1. α-cristobalite SiO2(101) slab bearing 4.9 single silanols (≡Si-OH) per square nanometer of surface, band of the rock of CH3 bonded to Si (mixed with the antisymmetric Si-C stretch of CH3 bonded to Si; the 3rd highest in wavenumber of 3 such; 2 modes per cell) at the reacting site before the step O-SiMe3* + ZrCl4 → O-ZrCl3* + SiMe3Cl (earlier: SiMe3(NMe2) binds at O-H and loses NMe2 as HNMe2), 1.6 nm² cell: r²SCAN+rVV10 (remark: not checked against measurements; less sure, as it couples to atoms that were held) infrared intensity (per cell, field normal to the surface) 0.1 km/mol